First-principles data

Formula  System  Theory  Remark  ΔE_B(In 1s, initial state) with respect to the pristine-film In average [eV]  Initial-state contribution to the In 1s binding energy shift, referenced to the same atom with no defect present [eV]
low-density amorphous structure of InGaZnO4 at 4.75 grams per cubic centimetre  In atom (bonded to 5 O; 3.44 Å from the defect) at interstitial H (charge +1; as a hydroxyl; nearest metals Zn at 2.5 Å, In at 2.6 Å, Ga at 2.6 Å, Zn at 2.6 Å and Zn at 2.8 Å)  r²SCAN  not checked against measurements; a learned potential made the glass; includes a lasting rearrangement of the glass; without the cell's charged background, about 0.2 eV higher per unit of positive charge; with the core hole its sign may differ  0.65  0.13